Simulation summary

crystal & space group & case & functional & result \\
\hline
Ni3Pb4 & C2/m & on the lattice of Ni3Sn4 & r²SCAN & D(E) averaged from about 0.2 eV below to about 0.2 eV above E$_{F}$ 0.451 states/eV per atom \\
AlMn$_{2}$S$_{8}$Ti$_{3}$ & R-3m & - & LDA & total magnetic moment per atom 0.56 μB/atom \\
CH7N7O4 & Pc & - & EV93 & calculated E$_{g}$ 2.64 eV \\
AgBC$_{4}$N$_{4}$ & P-43m & under biaxial strain of -1.6% in the (001) plane & r²SCAN & median energy of optical excitations 8.194 eV; ΔE vs. the undeformed cell 0.338 meV atom⁻¹; average in-plane stress (tensile positive) -0.138 GPa \\
AgAuBr$_{4}$ & C2/m & - & rev-vdW-DF2 & k at 193 nm 1.514 \\
MoPt$_{2}$SSe$_{4}$Te & Cm & - & HLE17 & D(E) averaged from about 0.2 eV below to about 0.2 eV above E$_{F}$ 0.361 states/eV per atom \\
Co$_{7}$Ni$_{2}$ & P-31m & - & HISS & calculated E$_{g}$ 0.00 eV \\
AgIr$_{2}$Rh$_{3}$ & P3m1 & - & PET-MAD-S 1.6 (machine-learned potential) & average volume per atom 14.5 A^3/atom \\